Simulation summary

Crystal & Case & Functional & Remark & Result \\
\hline
rearranged form of bare C54-TiSi2(001), after adsorbing 15.3 O per nm² & removal of one surface atom as Ti(g), 1.57 nm² cell & RPBE//r2SCAN+rVV10 & not checked against measurements; a rebuilt layer, which a real surface needn't reach; an upper bound & removal energy (at the easiest site found, with any ligands taken from the surface) 6.45 eV \\
a P vacancy near the interface of pseudomorphic In0.5Ga0.5P on GaAs(001) & 0.7 Å into the In0.5Ga0.5P from interface 1, at a site bonded to 3 Ga + 1 In & DFT-r2SCAN & one site in one model; one charge is only metastable; not converged with the cell's size; the same calculation in HSE06 missed its lab check & transition level above valence band of GaAs (-1/-2) 0.98 eV \\